With LAK on r²SCAN geometries, we obtain for an O atom (neighbours Ga at 1.88 Å (which has 4 O), Ga at 1.89 Å (4 O), In at 2.17 Å (5 O); H at 2.22 Å; 2.22 Å from the defect) at interstitial H (charge 0; as H on metal; nearest metals Zn at 1.8 Å, Ga at 2.1 Å, Ga at 2.4 Å, Ga at 2.6 Å and Ga at 3.3 Å) in amorphous InGaZnO4 cooled from the melt at 3 K/ps (remark: a learned potential made the glass; the structure isn't a minimum in HSE06; this form is never the stable one in HSE06) a s-projected atomic spin population (PAW sphere) of 0.005 electrons and a spin-up minus spin-down p occupancy of the atom's PAW sphere of 0.071 electrons.